Crystal & Symmetry & System & Method & Remark & Result \\
\hline
Bi2O2Se & I4/mmm, no. 139 & +2.25% shear deformation between [001] and [100] & PBEsol & - & E(ε) − E(0) 0.576 meV/atom; σ_shear 0.445 GPa \\
Mn2IrRh2PtAl2 & P-4m2, no. 115 & - & HSEsol & - & calculated band gap E_g 0.00 eV \\
PbHgZnTe3 & I4mm, no. 107 & at 4 GPa & OFR2 & - & electronic density of states near the Fermi level (within about 0.2 eV) 0.452 states/eV per atom \\
Cd4MgHgSe4Te2 & Pmm2, no. 25 & at 6 GPa & r2SCAN+rVV10 & - & calculated min. direct gap 0.976 eV \\
CuPN2 & I-42d & -2.4% biaxial strain in the (001) plane & PBEsol & - & atomic volume 9.3 A^3/atom \\
CdZrSi2O7 & C2, no. 5 & - & HLE16 & doubtful & electron effective mass 3.19 m_0 \\
AuBiTe & C2/c & +2.4% biaxial strain in the (001) plane & r2SCAN & - & E(ε) − E(0) 6.813 meV/atom; mean biaxial stress (tension positive) 1.426 GPa \\
Ta2Ru4CoNi & P4/mmm & -3% uniaxial strain along [001] & mBEEF & - & atomic volume 13.3 A^3/atom \\
Ga4AlP2As3 & Imm2 & -2.4% biaxial strain in the (010) plane & PBEsol & - & calculated min. direct gap 0.833 eV \\
BaPt4O8 & R-3m, no. 166 & - & SevenNet-l3i5 (machine-learned potential) & - & arithmetic mean of the Voigt and Reuss shear moduli 32.72 GPa; Young's modulus (Voigt–Reuss–Hill average) 83.64 GPa; C11 170.6 GPa; C12 65.60 GPa; C13 21.96 GPa; C33 72.82 GPa \\
La2CoIn8 & P4/mmm, no. 123 & - & PET-OMat-S (machine-learned potential) & - & E_f -0.37 eV atom⁻¹ \\
Sn3O4 & P2_1/c, no. 14 & - & r2SCAN+rVV10 & - & electron effective mass 0.52 m_0 \\